r2SCAN meta-GGA run on chromium germanium carbide MAX phase (P63/mmc) finished: ΔEf = -0.05 eV/atom
r2SCAN+rVV10 run on ordered AgIn0.5Ga0.5Se2 (I-4), (102)-oriented surface finished: specific surface energy = 0.50 J/m^2